Simulation summary

According to r2SCAN+rVV10, the (211) facet of Ba40Bi16O15Ru (space group I4mm, #107) (remark: perhaps lowered by a distortion) has a surface energy γ of 0.6 J/m².
According to r2SCAN+rVV10, the (321) facet of BaK2SiTe4 (space group I-42m, #121) has a surface energy γ of 0.4 J/m².
At the r2SCAN level, CaHf2N5Sc2 (space group C2/m, #12) shows a mean atomic volume of 12 Å^3/atom.
Measurements on P4S3 (α, Pnma) find a bulk modulus of 5.9 GPa (298 K, isothermal). At the r2SCAN+rVV10 level, phosphorus sesquisulfide (space group Pnma, #62) shows a bulk modulus B0 of 11 GPa.